First-principles data

Within HSE06, As2 Fe1 V1 in Pmc2_1 (up-up-down-down antiferromagnetic order) (remark: doubtful) is found to have an energy difference E − E(ferromagnetic start) of 4.519 meV per Fe atom.